Crystal; Space group; Functional; Result
hexagonal Gd3AlVS7; No. 173; r²SCAN shifted to the HSE06 gap; "refractive index at 589 nm (across c) 2.65; refractive index at 589 nm (along c) 2.69"
tetragonal Ba3In2O6; No. 139; r²SCAN shifted to the HSE06 gap; "refractive index at 589 nm (across c) 2.09; refractive index at 589 nm (along c) 2.04"
BaCa3Se4; P63/mmc; r²SCAN+rVV10 shifted to the HSE06 gap; "refractive index at 589 nm (across c) 2.35; refractive index at 589 nm (along c) 2.41"
monoclinic GdMoN3; No. 15; r²SCAN shifted to the HSE06 gap; "refractive index at 589 nm (at 32° from a) 2.83; refractive index at 589 nm (along b) 2.90; refractive index at 589 nm (at 52° from c) 3.06"